DFT results

| Crystal | Space group | measured | Functional | Remark | ΔHf [eV per atom] |
|---|---|---|---|---|---|
| Ga3AlN2P2 | Cm | - | SCAN | doubtful: it includes the strain energy of another functional's geometry | -0.37 |
| In2O3 | Pbcn | In2O3 (Ia-3): formation enthalpy = -927.4 kJ/mol, or -1.922 eV/atom (298 K) | DFT-PBE | - | -1.52 |